Computed values

Task: estimate the HSE06 (partly with r2SCAN force constants) + T-matrix and Boltzmann transport result for Nb on the In site (Nb_In) in zinc-blende InP (charge +2, defect conc. 1E20 cm-3, w/o free-carrier scattering) (remark: the same calculation in r2SCAN missed its lab check on dopants that give free carriers; from a small supercell, whose images affect the defect strongly).
Answer: average phonon-defect relaxation rate 1/τ at 0.5 THz, mass mismatch only 0.0017 ns⁻¹, average phonon-defect relaxation rate 1/τ at 1 THz, mass mismatch only 0.035 ns⁻¹, average phonon-defect relaxation rate 1/τ at 1.5 THz, mass mismatch only 0.32 ns⁻¹, average phonon-defect relaxation rate 1/τ at 2 THz, mass mismatch only 2.6 ns⁻¹ and average phonon-defect relaxation rate 1/τ at 3 THz, mass mismatch only 8.3 ns⁻¹

Q: What does r2SCAN-D4//PBE0-D3(BJ) give for gaseous Co(dmamp)2 (dmamp: 1-dimethylamino-2-methyl-2-propoxo)?
A: The energy of the quartet relative to the doublet is 44.3 kJ/mol.

Task: estimate the PBEsol on r2SCAN+rVV10 geometries result for a shorted FeCAP made of (001)-oriented Pca21 Hf0.5Zr0.5O2 and Pt(111) electrodes (8 cation planes thick, ordered alloy, fcc Pt strained to fit the film, abrupt single-domain model, polarization counted from cubic fluorite, polarized from bottom to top, with one O moved from the film's outermost layer into the electrode at the bottom interface, one per 53 Å², neutral cell) (remark: not checked against measurements; the electrode is strained by up to 5.7%; an electrode reconstructed; an unfinished lab check has two electrodes in the wrong order).
Answer: energy cost of moving the O atom from the film into the electrode 3.17 eV

Q: What does transition-state theory on RPBE with r2SCAN+rVV10's prefactor give for a Co adatom on bare TiN(100) (remark: the same calculation in r2SCAN+rVV10 missed its lab check on barriers; the program warned about an electronic state; functionals disagree on its spin)?
A: The single-path hopping rate in the most favorable direction at 25 °C is 1.7e+08 s⁻¹, the single-path hopping rate in the most favorable direction at 100 °C is 1.1e+09 s⁻¹, the single-path hopping rate in the most favorable direction at 250 °C is 9e+09 s⁻¹ and the single-path hopping rate in the most favorable direction at 400 °C is 2.9e+10 s⁻¹.

Task: estimate the GGA-PBEsol result for Na on the Ga site (Na_Ga) in wurtzite GaN in No. 186 (q = -2).
Answer: Na–N interatomic distance (3 closest N neighbours) 2.17 angstrom, k_stretch(Na–N) for the 3 nearest N atoms 5.1 eV/Å², d(Na–N) for the 4th nearest N atom 2.20 angstrom and spring constant along the line from sodium to the 4th closest nitrogen atom 4.4 eV/Å²

Task: estimate the rev-vdW-DF2 result for the reaction Ru(C2H5)Cp(CO)2* → Ru(CH3CH)Cp(CO)2* + H* on Ru(0001) precovered with 3.8 NH per nm² (1.59 nm² cell) (remark: this method missed its lab check on clean surfaces' barriers).
Answer: forward barrier Ea,fwd, referenced to the adsorbed reactant 0.63 eV, transition-state energy referenced to the vapour-phase reactant -1.71 eV and transition-state energy relative to that on the clean surface, both referenced to the gas phase 0.82 eV

Task: estimate the r2SCAN + Boltzmann transport with a constant relaxation time result for YRh2B2C in I4/mmm (r2SCAN structure) (remark: this method missed its lab check on Hall coefficients for a constant mean free path).
Answer: low-field Hall coefficient R0 for H ∥ a at T = 295 K 1.76 ×10⁻¹⁰ m³/C, low-field ordinary Hall coefficient RH at 295 K for B ∥ c 1.30 ×10⁻¹⁰ m³/C and low-field ordinary Hall constant at 295 K, averaged over field directions (positive if hole-like) 1.61 ×10⁻¹⁰ m³/C

Task: estimate the r2SCAN + harmonic transition-state theory result for V_O defect in the interface region of a-Al2O3 on a-InGaZn4O7 (6.4 Å into the amorphous InGaZn4O7 from interface 1, total charge +1, reaction: H in the O vacancy → the vacancy + H on a nearby anion) (remark: one path at one site in one model; the products have a lower arrangement; only H's modes are counted; no tunnelling; not checked against measurements).
Answer: deuterium kinetic isotope effect (kH/kD) for the backward reaction at 125 °C 5.2 and deuterium kinetic isotope effect (kH/kD) for the backward reaction at 400 °C 2.8

Task: estimate the B2GP-PLYP-D3(BJ)//ωB97X-D3(BJ) result for the gas-phase dissociative ionization e⁻ + Ni(CO)2(SMe2) → Ni(CO)2 + Me2S⁺ + 2 e⁻ (remark: not checked against measurements).
Answer: thermodynamic energy threshold E_thr at 0 K 10.00 eV

Task: estimate the rev-vdW-DF2 result for coherently strained Nb on Pd(111) (remark: the same calculation in r2SCAN+rVV10 missed its lab check on wetting; the program warned about an electronic state).
Answer: −E_ads per atom for the first monolayer, relative to free atoms (positive = bound) 7.17 eV

Q: What does one-shot HSE06 on r2SCAN+rVV10 orbitals and geometries give for the 6-cation-layer free-standing (001) slab of α-PbO2-structured TiO2 (Pbcn) (indices defined for lattice constants 4.5, 5.5, 4.9 Å, nothing adsorbed) (remark: not checked against measurements; these methods wrongly put other TiO2 phases below rutile)?
A: The relative energy with respect to the bulk rutile phase (P42/mnm) is 291.9 meV per cation and the relative energy of the corresponding bulk phase (bulk rutile, P42/mnm, taken as zero) is -8.7 meV per cation.

Task: estimate the GGA-PBEsol result for Cl substituting for Mo at the coincidence interface of tetragonal MoSi2(110) with Ta-terminated WC-type TaN(0001) (one solute atom per 0.71 nm², matched at 4:9 surface cells, rotated by 0.1°, TaN strained by 2.8% and 2.5%) (remark: not checked against measurements; an idealized interface, with no sites tried inside the TaN).
Answer: solute segregation energy to the energetically preferred site from a substitutional site in bulk MoSi2 (negative if bound) -2.87 eV

Task: estimate the B2GP-PLYP-D3(BJ)//ωB97X-D3(BJ) result for Cl⁺ fragment ion production via e⁻ + MoF2Cl4 → MoF2Cl3 + Cl⁺ + 2e⁻ in the gas phase (remark: not checked against measurements).
Answer: thermodynamic energy threshold E_thr at 0 K 14.61 eV

Task: estimate the r2SCAN ΔSCF on r2SCAN+rVV10 geometries result for a C atom (in C11H24N3Zr; bonded to H, 2 C and Zr; one of 5 alike) of reacted ZrCp(NMe2)3 (turned into C11H24N3Zr (with H from the slab, on O)) on OH- and H-passivated Si(100)-2×1 (one of each per dimer, OH lining one side of the row and H the other) (adsorbed at an areal density of 0.85/nm²) (remark: not checked against measurements; other products may be lower).
Answer: core-level C 1s binding-energy shift (relative to C bonded to H, 2 C and Zr in gaseous ZrCp(NMe2)3) -0.36 eV, initial-state part of the C 1s shift (relative to C bonded to H, 2 C and Zr in gaseous ZrCp(NMe2)3) 0.67 eV and final-state (screening) part of the C 1s shift (relative to C bonded to H, 2 C and Zr in gaseous ZrCp(NMe2)3) -1.03 eV

Q: What does r2SCAN+rVV10 give for an unsupported (-101) nanosheet comprising 3 cationic layers of m-ZrO2 (P21/c) (no adsorbates) (remark: not checked against measurements; the film left that phase as it relaxed, and what it became depends on the search)?
A: The out-of-plane distance between metal-ion layers 1 and 2, numbered from each free surface and averaged over the two is 1.685 angstrom.

Task: estimate the r2SCAN meta-GGA result for an O atom (bonded to 3 In and 1 Ga; 3.44 Å from the defect) at interstitial H (charge -1; as a hydroxyl; nearest metals In at 2.4 Å, In at 2.5 Å, Ga at 2.8 Å, In at 2.9 Å and In at 3.0 Å) in In-Ga-O in the amorphous phase (In:Ga at. ratio 1:1) (remark: such values missed their lab check; a learned potential made the glass; it may ionize in a larger cell; metals trap two of the electrons, and in HSE06 such forms are almost never as stable as charge +1; includes a lasting rearrangement of the glass).
Answer: ¹⁷O quadrupole coupling C_Q (eQV_zz/h) 2.21 MHz and EFG tensor asymmetry 0.46

Q: What does r2SCAN meta-GGA give for Mo-substituted orthorhombic Pca2_1 ZrO2 (Mo on 6.25% of cation sites) compensated by vacancies on 3.12% of cation sites (cell and ions relaxed to zero stress, single Zr29Mo2O64 SQS cell) (remark: not checked against measurements)?
A: The a is 5.305 angstrom, the b-axis lattice constant is 5.052 angstrom and the unit-cell edge c is 5.086 angstrom.

Q: What does rev-vdW-DF2 give for CH2CH2CCCHCHC* dissociation to CHCH2CCCHCHC* + H* at the (211) surface of iridium?
A: The length of the breaking C-H bond in the transition state is 1.56 angstrom, the imaginary frequency of the transition state (magnitude, rigid slab) is 813 cm-1, the net Bader charge of the adsorbate at the transition state is -0.80 e and the change in forward activation energy on including zero-point energy is -0.15 eV.

Task: estimate the HSE06 on r2SCAN+rVV10 geometries result for the layered Ruddlesden-Popper perovskite Ba3Ti2O7 ((001) film at 0% biaxial strain, space group Fmm2) (remark: not checked against measurements).
Answer: computed bandgap energy 3.77 eV

Q: What does HSE06-D3(BJ)//r2SCAN+rVV10 give for the reaction Zr* + 4 F* + 4 HNMe2(g) → Zr vacancy + Zr(NMe2)4(g) + 4 HF(g) at a top Zr atom (originally bonded to already come out onto the surface, 6.4 Å from its site, and has 6 F) on fluorinated (-111) facet of m-ZrO2 carrying 18.0 F per square nanometre (for a reconstructed variant of the surface, lateral cell area 1.33 nm²) (remark: r2SCAN+rVV10 missed its lab check on which materials etch; the surface has many rebuilt forms, and lower ones may exist; the surface is metastable, as it has a lower form)?
A: The overall energy of reaction per atom etched is 7.09 eV.

Q: What does PBE0-D3(BJ)//ωB97X-D3(BJ) give for gaseous C2F4 (name: tetrafluoroethylene)?
A: The VIE is 10.32 eV and the IP_ad is 9.69 eV.

Task: estimate the HSE06 on r2SCAN+rVV10 geometries result for w-AlN:Lu with Lu at 8.33% of cation sites (ε = 0% (biaxial), (0001) film, Al44Lu4N48 SQS supercell, collective wurtzite-to-wurtzite inversion via the layered-hexagonal geometry).
Answer: computed bandgap energy (at the transition state) 4.04 eV

Task: estimate the r2SCAN+rVV10 result for a tetragonal PbTiO3(001) film (space group P4mm) between two short-circuited SrO-terminated SrRuO3(001) electrodes (17 cation planes thick, ending in TiO2, cubic perovskite SrRuO3 strained to fit the film, abrupt single-domain model, with Hf in place of all the outermost cations at its top interface, polarized toward the top interface, planes counted from the interface that the polarization points away from) (remark: not checked against measurements).
Answer: layer-averaged cation Bader charge (cation layer 13) 2.31 e, layer-averaged cation Bader charge (cation layer 14) 1.44 e, layer-averaged cation Bader charge (cation layer 15) 2.31 e, layer-averaged cation Bader charge (cation layer 16) 1.44 e and layer-averaged cation Bader charge (cation layer 17) 2.56 e

Task: estimate the HSE06-D3//r2SCAN+rVV10 result for adsorbed TiBr4 on unpassivated Ge(100) with a p(2×2) buckled-dimer reconstruction (undissociated, 0.78 molecules/nm²) (remark: the same calculation in r2SCAN+rVV10 missed its lab check).
Answer: adsorption energy (negative if bound) -1.83 eV